DFT results

r²SCAN predicts that CdIn₁₅O₂₄ (R3̄) (remark: the magnetic order is undecided) has a largest atom-resolved magnetic moment of 0.15 Bohr magnetons, a magnetization of 0.02 T, an absolute value of the spin polarization at E_F of 99 % and a min(E_non-FM) − E_FM of 1.9 meV per magnetic atom.